Calculated properties

With DFT-HSE06, we obtain for spinel AgIn5S8 a calculated minimum vertical gap between the valence and conduction bands of 1.01 eV.
When MnO2 (P42/mnm) is measured, the band gap is 0.26 eV (β). With DFT-HSE06, we obtain for β-MnO2 (space group P4_2/mnm) a calculated minimum vertical gap between the valence and conduction bands of 2.15 eV.